Computed values

reaction MoCpN* → Mo(Cp)* + N* on Mo/N-terminated β-Mo2N(001) by rev-vdW-DF2 -> length of the breaking Mo-N bond in the transition state 2.81 Å, modulus of the imaginary harmonic frequency of the transition structure on a rigid slab 150 cm⁻¹, net atomic Bader charges summed over the adsorbate in the transition state -0.79 e, ΔZPE‡ (forward) 0.01 eV
the reaction Mo((CH3)3CN)2(N(CH3)2)2* → Mo((CH3)3CN)(N(CH3)2)2* + (CH3)3CN* on Mo(110) precovered with 2.3 (CH3)3CN per nm², 1.75 nm² cell by rev-vdW-DF2 -> length of the breaking Mo-N bond in the transition state 3.43 Å, modulus of the imaginary harmonic frequency of the transition structure on a rigid slab 103 cm⁻¹, net atomic Bader charges summed over the adsorbate in the transition state -1.32 e, ΔZPE‡ (forward) 0.05 eV
reaction Mo((CH3)3CN)(N(CH3)2)2* → Mo(N(CH3)2)2* + (CH3)3CN* on Si-terminated hexagonal MoSi2(10-11) by rev-vdW-DF2 (remark: the saddle has no imaginary mode on a rigid slab) -> length of the breaking Mo-N bond in the transition state 2.56 Å, net atomic Bader charges summed over the adsorbate in the transition state -1.45 e, ΔZPE‡ (forward) -0.04 eV